DFT results

As measured, unstrained WO3 (P21/c) has a smallest direct gap of 3.5 eV (direct optical gap, photoelectrochemical). Within WC, WO3 in #113 (under biaxial strain of -0.75% in the (001) plane) is found to have a calculated smallest direct gap of 0.746 eV.